Simulation summary

Crystal & Space group & Method & Remark & Mixing energy relative to NbN and NbC in the P63/mmc structure [meV atom⁻¹] \\
\hline
Nb$_{8}$C$_{7}$N & No. 164 & GGA-PBEsol & doubtful: it includes the strain energy of another functional's geometry & -8.022 \\
Nb$_{2}$CN & No. 58 & SevenNet-0 (machine-learned potential) & - & -14.30 \\